DFT results

r2SCAN+rVV10, with independent particles run on InSb2Te (P-3m1) finished: thin-film extinction coefficient (k) at λ = 248 nm = 2.66, film RI at 248 nm = 1.62
r2SCAN+U with the gap of HSE06, with independent particles run on BaNiF4 (Cmc21) finished: thin-film extinction coefficient (k) at λ = 248 nm = 0.00, film RI at 248 nm = 1.63
r2SCAN, with independent particles run on Na1 Pb1 Pr1 (Pnma, orthorhombic) finished: thin-film extinction coefficient (k) at λ = 248 nm = 2.27, film RI at 248 nm = 1.25
r2SCAN+rVV10, with independent particles run on ullmannite-type PdSbS finished: thin-film extinction coefficient (k) at λ = 248 nm = 2.00, film RI at 248 nm = 1.77